Computed values

Sr$_{2}$MgCu$_{3}$Ge$_{4}$ in P-4m2 by DFT (r2SCAN) -> shear modulus 38.6 GPa, Young's modulus 98.0 GPa, Poisson ratio 0.27, density 5.80 g/cm³, hydrostatic bulk modulus 70.3 GPa, universal anisotropy index 0.19
MgAgAl in Imma by DFT (r2SCAN) -> shear modulus 47.2 GPa, Young's modulus 119 GPa, Poisson ratio 0.26, density 4.88 g/cm³, hydrostatic bulk modulus 82.4 GPa, universal anisotropy index 0.44
Nb$_{3}$Co$_{6}$Si$_{2}$ in Im-3m by DFT (r2SCAN) -> shear modulus 132 GPa, Young's modulus 325 GPa, Poisson ratio 0.23, density 8.39 g/cm³, hydrostatic bulk modulus 204 GPa, universal anisotropy index 0.33
Ca$_{2}$YTaN$_{4}$ in P2/m by DFT (r2SCAN) -> shear modulus 126 GPa, Young's modulus 302 GPa, Poisson ratio 0.20, density 6.31 g/cm³, hydrostatic bulk modulus 168 GPa, universal anisotropy index 0.13